Simulation summary

| compound | case | method | remark | mean magnitude of the ¹⁷O quadrupolar coupling constant C_Q over 7 sites [MHz] | minimum magnitude of the ¹⁷O quadrupolar coupling constant C_Q over 7 sites [MHz] | max abs(C_Q) of ¹⁷O over 7 sites [MHz] | 1σ variation over 7 sites in the unsigned ¹⁷O NMR quadrupolar coupling C_Q [MHz] |
|---|---|---|---|---|---|---|---|
| amorphous 10:1:1 indium-gallium-zinc oxide | hydroxyl's O at an O vacancy holding two H (charge +2) | r²SCAN | such values missed their lab check; a learned potential made the glass; some sites include a lasting rearrangement of the glass | 5.71 | 2.39 | 6.86 | 1.58 |